clean (110) surface of molybdenum, bis(tert-butylimido)bis(dimethylamido)molybdenum adsorbed on a full inhibitor layer of aniline (bound by aniline → C6H6N* + ½ H2; 2.6 per nm²), 1.54 nm² cell, gas at 10 Pa
functional: transition-state theory on rev-vdW-DF2//r2SCAN+rVV10
remark: not checked against measurements; with estimated vibrations
log10(θ) at adsorption-desorption equilibrium for the intact molecule, 250 °C, reactions ignored: -9.3

α-quartz SiO2(0001) with a geminal silanol surface concentration of 9.7 × 10¹⁴ cm⁻², surface O atom (bonded to H and Si, and to Ga of the adsorbate; donating an H bond to O; 0.2 Å below the adsorbate-free surface's top heavy atom) beside intact adsorbed GaMe3, coverage 0.70 per nm²
functional: PBEsol ΔSCF on r2SCAN+rVV10 geometries
remark: its lab check passed, but had no case like this
O 1s BE (vs. E_vac of the adsorbate-free surface, one-point calibration to experiment): 538.25 eV
O 1s relative binding energy (substrate line set to zero): 0.27 eV